Simulation summary

- MnAlSi2 (Pmma, no. 51): DFT-r2SCAN density 4.04 g/cm³, energy above competing phases 175 meV/atom, cohesive energy 4.10 eV/atom, states at Fermi level 0.14 per eV per atom